wurtzite AlN, Y–H defect pair (Y_Al–H_i), charge 0, spin 1/2, about Cs symmetry, nucleus: N with 4 Al at 1.88 to 1.91 Å, 2.27 Å from the atom with the most spin
functional: DD-PBE0 on HSE06 geometries
remark: this charge is never the stable one
¹⁴N isotropic hyperfine coupling constant: 10.5 MHz
¹⁴N anisotropic hyperfine constant b (A∥ = a + 2b): 3.88 MHz
¹⁴N quadrupole coupling constant e²qQ/h: -0.09 MHz
integrated spin magnetization in the atom's Voronoi volume: 0.070 electrons